HSE gives a Rh-for-Ge substitution in zinc-blende GeSi a nearest-neighbor Rh-Si distance (charge state 0) of 2.30 Å, a distance of the Rh atom from the lattice site, charge 0 of 0.11 Å, a nearest-neighbor Rh-Si distance (charge state -1) of 2.26 Å and a distance of the Rh atom from the lattice site, charge -1 of 0.30 Å.